{"formula": "SrPt₃Al₉", "sg": "#155", "xc": "r2SCAN meta-GGA", "nearest neighbours (Pt–Al) [Å]": 2.41, "nearest neighbours (Sr–Al) [Å]": 3.13}
{"formula": "CaNi6B4", "sg": "P-3m1", "xc": "r2SCAN meta-GGA", "mean Bader basin volume (Ca) [Å³]": 14.4, "mean Bader basin volume (Ni) [Å³]": 13.4, "mean Bader basin volume (B) [Å³]": 8.5}
{"formula": "Zn₃Ga₂Al₃", "sg": "#63", "xc": "r2SCAN meta-GGA", "permittivity at 633 nm (ε1)": -35, "permittivity at 633 nm (ε2)": 38}
{"formula": "Y2PdCu3", "sg": "Fmmm", "xc": "r2SCAN meta-GGA", "states at the Fermi level per eV per atom of its element (Y 4d)": 1.05, "states at the Fermi level per eV per atom of its element (Pd 4d)": 0.15, "states at the Fermi level per eV per atom of its element (Cu 3d)": 0.090}
{"formula": "Sr₃Co₂O₅Cl₂", "sg": "#44", "xc": "r²SCAN+U", "mean Bader charge (Sr) [e]": 1.61, "mean Bader charge (Co) [e]": 1.64, "mean Bader charge (O) [e]": -1.30, "mean Bader charge (Cl) [e]": -0.81}
{"formula": "C₁₃H₉N₅O₂", "sg": "#2", "xc": "r²SCAN+rVV10", "bulk over shear modulus": 2.44, "longitudinal sound speed [km/s]": 3.84, "transverse sound speed [km/s]": 1.98, "mean sound speed [km/s]": 2.21, "Debye temperature [K]": 311, "minimum lattice thermal conductivity [W/(m K)]": 0.97}
{"formula": "Pd₃Cu₃B", "sg": "#227", "xc": "r2SCAN meta-GGA", "reflectance (450 nm) [%]": 57, "reflectance (550 nm) [%]": 62, "reflectance (633 nm) [%]": 57, "reflectance (650 nm) [%]": 57}
{"formula": "TiTa5W6", "sg": "Immm", "xc": "r2SCAN meta-GGA", "remark": "metallic, and in good metals electrons carry most of the heat", "bulk over shear modulus": 3.50, "longitudinal sound speed [km/s]": 4.47, "transverse sound speed [km/s]": 2.03, "mean sound speed [km/s]": 2.29, "Debye temperature [K]": 267, "minimum lattice thermal conductivity [W/(m K)]": 0.73}
{"formula": "K₄NiP₂S₈", "sg": "#2", "xc": "r²SCAN+rVV10", "mean Bader charge (K) [e]": 0.84, "mean Bader charge (Ni) [e]": 0.55, "mean Bader charge (P) [e]": 1.61, "mean Bader charge (S) [e]": -0.89}
{"formula": "Nb₄Ru₅Ir", "sg": "#2", "xc": "r2SCAN meta-GGA", "mean Bader charge (Nb) [e]": 1.27, "mean Bader charge (Ru) [e]": -0.77, "mean Bader charge (Ir) [e]": -1.23}
{"formula": "Cs₂OsCl₆", "sg": "#139", "xc": "HSE06 hybrid DFT", "computed least direct gap [eV]": 1.60}
{"formula": "ordered CrMnFeGe₀.₅Si₀.₅", "sg": "#115", "xc": "r2SCAN meta-GGA", "electrons per atom (filled shells, Ge 4s)": 1.4, "band centre from the Fermi level (filled shells, Ge 4s) [eV]": -9.66, "electrons per atom (filled shells, Ge 4p)": 3.4, "band centre from the Fermi level (filled shells, Ge 4p) [eV]": -3.95, "electrons per atom (filled shells, Si 3p)": 3.4, "band centre from the Fermi level (filled shells, Si 3p) [eV]": -4.16}
{"formula": "Zn₂Ga₂Bi", "sg": "#139", "xc": "r2SCAN meta-GGA", "colour CIELAB (L*)": 94, "colour CIELAB (a*)": 0.00, "colour CIELAB (b*)": 0.00, "colour CIELAB (C*)": 1}
{"formula": "YSc₄In₁₅", "sg": "#123", "xc": "r2SCAN meta-GGA", "interband ε2 (3 eV)": 13, "interband ε2 (5 eV)": 7.1}
{"formula": "Ca₂ZrSnO₆", "sg": "#146", "xc": "r2SCAN meta-GGA", "bulk modulus [GPa]": 160}
{"formula": "Pd₃ScO₆", "sg": "#65", "xc": "r2SCAN meta-GGA", "unscreened plasma energy of free electrons [eV]": 1.86, "least unscreened plasma energy over polarisations [eV]": 0.97, "lowest plasmon [eV]": 8.43, "sunlight absorbed by an opaque piece [%]": 65, "daylight through a 10 nm film [%]": 35, "width of hyperbolic range [eV]": 0.11}
{"formula": "Ca3VCl8", "sg": "R-3m", "xc": "r²SCAN+U+rVV10", "electrons per atom (filled shells, V 3d)": 3.6, "band centre from the valence band top (filled shells, V 3d) [eV]": -0.75, "electrons per atom (filled shells, Cl 3p)": 5.7, "band centre from the valence band top (filled shells, Cl 3p) [eV]": -3.37}
{"formula": "CaNiO(AsO4)", "sg": "P212121", "xc": "HSE06 hybrid DFT", "sizes of the largest moments within atomic spheres (Ni) [μB]": 0.99, "sizes of the largest moments within atomic spheres (O) [μB]": 0.14}
{"formula": "NiPd₆Ga₂", "sg": "#69", "xc": "r2SCAN meta-GGA", "log moment slope with log volume": 1.65, "hydrostatic bulk modulus [GPa]": 169}
{"formula": "CoPd₄Au", "sg": "#47", "xc": "r2SCAN meta-GGA", "absorption of a small sphere in water (400 to 700 nm) [μm²/μm³]": 16, "absorption of a small sphere in water (700 to 1350 nm) [μm²/μm³]": 3.6}
{"formula": "ScMnFe₄", "sg": "#216", "xc": "r2SCAN meta-GGA", "reflectance (450 nm) [%]": 54, "reflectance (550 nm) [%]": 54, "reflectance (633 nm) [%]": 58, "reflectance (650 nm) [%]": 57}
{"formula": "ScMgNb", "sg": "P4/nmm", "xc": "r2SCAN meta-GGA", "colour CIELAB (L*)": 82, "colour CIELAB (a*)": 3, "colour CIELAB (b*)": 5, "colour CIELAB (C*)": 6}
{"formula": "ZrNb3S6", "sg": "P6322", "xc": "r2SCAN meta-GGA", "resistivity times mean free path along worst axis [×10⁻¹⁶ Ω m²]": 455, "spin polarisation of current [%]": 100}
{"formula": "C₁₄H₁₇NO₃S", "sg": "#4", "xc": "r²SCAN+rVV10 shifted to the HSE06 gap", "refractive index at long wavelengths": 1.74, "electronic permittivity": 3.03, "refractive index at 589 nm": 1.78, "birefringence at long wavelengths": 0.056, "birefringence at 589 nm": 0.062, "Abbe number": 27}